Formula, Space group, Method, Result
tetragonal BiAu3Sr4, "I4/mmm, no. 139", DFT-r2SCAN, states at Fermi level with spin-orbit coupling 0.45 per eV per atom
Mg2Ir2Ge3, C2/m, DFT-r2SCAN, states at Fermi level with spin-orbit coupling 0.26 per eV per atom
hexagonal PbAl5Ba5, "P-6m2, no. 187", DFT-r2SCAN, states at Fermi level with spin-orbit coupling 0.36 per eV per atom
BiInIrO6, P-31c, DFT-r2SCAN, states at Fermi level with spin-orbit coupling 0.10 per eV per atom
triclinic IrAg2CsCl8, "P-1, no. 2", r2SCAN+rVV10, states at Fermi level with spin-orbit coupling 0.51 per eV per atom
TiRhIrCu, Pmmm, DFT-r2SCAN, states at Fermi level with spin-orbit coupling 0.87 per eV per atom; cohesive energy with spin-orbit coupling 5.62 eV/atom
monoclinic Al17W4, "C2/c, no. 15", DFT-r2SCAN, states at Fermi level with spin-orbit coupling 0.24 per eV per atom; cohesive energy with spin-orbit coupling 4.52 eV/atom
hexagonal Hf4InN3, "P63/mmc, no. 194", DFT-r2SCAN, states at Fermi level with spin-orbit coupling 0.21 per eV per atom
orthorhombic Sn2AlBa2, "Ibam, no. 72", DFT-r2SCAN, states at Fermi level with spin-orbit coupling 0.52 per eV per atom
orthorhombic Fe2U3Ge7, "Cmmm, no. 65", DFT-r2SCAN, states at Fermi level with spin-orbit coupling 0.65 per eV per atom
cubic Pt4ThGe12, "Im-3, no. 204", DFT-r2SCAN, states at Fermi level with spin-orbit coupling 0.44 per eV per atom
triclinic Au2Co2Y5, "P-1, no. 2", DFT-r2SCAN, states at Fermi level with spin-orbit coupling 0.76 per eV per atom
BaMgAgSn2, I-4m2, DFT-r2SCAN, states at Fermi level with spin-orbit coupling 0.25 per eV per atom
orthorhombic MoFr3S4, "Pmmn, no. 59", r2SCAN+rVV10, states at Fermi level with spin-orbit coupling 0.41 per eV per atom
tetragonal Fe5VHf4, "P4/mmm, no. 123", DFT-r2SCAN, states at Fermi level with spin-orbit coupling 0.50 per eV per atom; cohesive energy with spin-orbit coupling 5.28 eV/atom
hexagonal AlCuPdHf, "P-6m2, no. 187", DFT-r2SCAN, states at Fermi level with spin-orbit coupling 0.52 per eV per atom
rhombohedral RhPtTe6, "R-3, no. 148", r2SCAN+rVV10, states at Fermi level with spin-orbit coupling 0.41 per eV per atom
orthorhombic BiAl2Ca8, "Immm, no. 71", DFT-r2SCAN, states at Fermi level with spin-orbit coupling 0.54 per eV per atom
orthorhombic Sn3V12P, "Pmmm, no. 47", DFT-r2SCAN, states at Fermi level with spin-orbit coupling 0.77 per eV per atom
Hf3Mn2Pt, P4/mmm, DFT-r2SCAN, states at Fermi level with spin-orbit coupling 0.38 per eV per atom; cohesive energy with spin-orbit coupling 5.35 eV/atom
orthorhombic AlZn2Pt3, "Cmmm, no. 65", DFT-r2SCAN, states at Fermi level with spin-orbit coupling 0.20 per eV per atom; cohesive energy with spin-orbit coupling 4.43 eV/atom
orthorhombic AuPr2P3, "Pnma, no. 62", DFT-r2SCAN, states at Fermi level with spin-orbit coupling 0.09 per eV per atom
TbZrSb, I4/mmm, r2SCAN+rVV10, states at Fermi level with spin-orbit coupling 0.94 per eV per atom
tetragonal Sn4Au3PdSr2, "P-4m2, no. 115", DFT-r2SCAN, states at Fermi level with spin-orbit coupling 0.44 per eV per atom
trigonal Pt2Ni, "P-3m1, no. 164", DFT-r2SCAN, states at Fermi level with spin-orbit coupling 0.51 per eV per atom; cohesive energy with spin-orbit coupling 5.07 eV/atom
orthorhombic PtLa2Ge3, "Pmm2, no. 25", DFT-r2SCAN, states at Fermi level with spin-orbit coupling 0.41 per eV per atom
tetragonal Cu8Sb, "I4/mmm, no. 139", DFT-r2SCAN, states at Fermi level with spin-orbit coupling 0.31 per eV per atom
tetragonal Zr5HfSc2, "I4mm, no. 107", DFT-r2SCAN, states at Fermi level with spin-orbit coupling 1.07 per eV per atom; cohesive energy with spin-orbit coupling 5.17 eV/atom
rhombohedral Ga2ZnPt4Mg, "R-3m, no. 166", DFT-r2SCAN, states at Fermi level with spin-orbit coupling 0.43 per eV per atom
monoclinic Ag4Sb3Te8, "C2/m, no. 12", r2SCAN+rVV10, states at Fermi level with spin-orbit coupling 0.43 per eV per atom
tetragonal Sn2Hf2Sc2C, "I4/mmm, no. 139", DFT-r2SCAN, states at Fermi level with spin-orbit coupling 0.71 per eV per atom
orthorhombic SnRh5Fe2, "Pbam, no. 55", DFT-r2SCAN, states at Fermi level with spin-orbit coupling 0.46 per eV per atom